Computed values

| compound | space group | case | theory | energy relative to the unstrained cell [meV/atom] | uniaxial stress, positive in tension [GPa] |
|---|---|---|---|---|---|
| AgSbSe | Pnma, no. 62 | uniaxial [001] strain of -0.8% | r2SCAN meta-GGA | 0.146 | -0.197 |